Computed values

Q: What does r2SCAN give for AgRuRh₂Co₂ (Pmm2, orthorhombic) (superlattice, 1/1 stacking)?
A: The mean density of states in a window of roughly ±0.4 eV centred on EF is 0.969 states/eV per atom, the spin polarization near the Fermi level is -24.61 % and the highest spin moment of any atom is 2.099 Bohr magnetons.

Q: What does HSE12s give for B1 indium monoselenide?
A: The mean atomic volume is 25 Å³ per atom.